Simulation summary

At the HSE06 level, Al incorporated on the Ge sublattice in Ge4SeS3 (space group P-1) (an ordered alloy, on the 2i site with 3 S neighbours at a mean 2.44 Å) shows a dNN(Al–S) at q = +1 of 2.25 angstrom, a Δr(Al) from the lattice site, q = +1 of 0.70 angstrom, a dNN(Al–S) at q = 0 of 2.33 angstrom, a Δr(Al) from the lattice site, q = 0 of 0.23 angstrom, a dNN(Al–S) at q = -1 of 2.35 angstrom and a Δr(Al) from the lattice site, q = -1 of 0.10 angstrom.